First-principles data

- LiCaAlN2 (P2_1/c): r2SCAN elastic modulus c44 103 GPa, elastic modulus c55 100 GPa, elastic modulus c66 108 GPa, elastic modulus c15 10.0 GPa, elastic modulus c25 17.2 GPa, elastic modulus c35 -12.3 GPa
- Y3SbO7 (Cmcm): r2SCAN elastic modulus c44 105 GPa, elastic modulus c55 102 GPa, elastic modulus c66 87.7 GPa
- Y2IrPtIn4 (Amm2): r2SCAN elastic modulus c44 32.5 GPa, elastic modulus c55 51.6 GPa, elastic modulus c66 77.0 GPa
- C18H10Cl8CuF4N2S2 (P-1): r²SCAN+rVV10 elastic modulus c45 0.0 GPa, elastic modulus c46 -1.4 GPa, elastic modulus c56 1.0 GPa
- TiGeSi (Cmcm): r2SCAN elastic modulus c44 109 GPa, elastic modulus c55 121 GPa, elastic modulus c66 89.5 GPa
- Sr2RhO4 (I4/mmm): r2SCAN elastic modulus c11 248 GPa, elastic modulus c12 117 GPa, elastic modulus c13 70.6 GPa, elastic modulus c33 257 GPa, elastic modulus c44 64.4 GPa, elastic modulus c66 59.3 GPa
- C10H15NO2S (P2_1): r²SCAN+rVV10 elastic modulus c11 19.6 GPa, elastic modulus c12 7.1 GPa, elastic modulus c13 6.2 GPa, elastic modulus c22 17.4 GPa, elastic modulus c23 7.0 GPa, elastic modulus c33 26.3 GPa
- Au3Sb2Te2 (P-1): r²SCAN+rVV10 elastic modulus c44 27.0 GPa, elastic modulus c55 14.9 GPa, elastic modulus c66 26.4 GPa, elastic modulus c14 -9.9 GPa, elastic modulus c15 -7.2 GPa, elastic modulus c16 9.7 GPa
- ZrCrP (Pnma): r2SCAN elastic modulus c44 119 GPa, elastic modulus c55 107 GPa, elastic modulus c66 131 GPa
- Nd2Mn3Sb4S12 (P-1): r2SCAN elastic modulus c45 -4.3 GPa, elastic modulus c46 -2.3 GPa, elastic modulus c56 0.7 GPa
- Y3InN (Pm-3m): r2SCAN elastic modulus c11 186 GPa, elastic modulus c12 45.1 GPa, elastic modulus c44 69.3 GPa
- Ti5O9 (P-1): r²SCAN+U elastic modulus c44 78.2 GPa, elastic modulus c55 99.5 GPa, elastic modulus c66 91.8 GPa, elastic modulus c14 9.4 GPa, elastic modulus c15 11.1 GPa, elastic modulus c16 -22.8 GPa